CsAsBr$_{4}$ in P-1; r2SCAN+rVV10; mean surface energy of the equilibrium shape 0.17 J/m²; share of the equilibrium shape on its main form of face 20 %; flatness of the equilibrium shape 1.23; elongation of the equilibrium shape 1.1; sphericity of the equilibrium shape 0.91; formation energy of a 5 nm particle -0.997 eV per atom
Sc$_{3}$SbSe$_{2}$ in R-3m; DFT (r2SCAN); mean surface energy of the equilibrium shape 0.759 J/m²; share of the equilibrium shape on its main form of face 54 %; flatness of the equilibrium shape 1; elongation of the equilibrium shape 1.28; sphericity of the equilibrium shape 0.90; formation energy of a 5 nm particle -1.422 eV per atom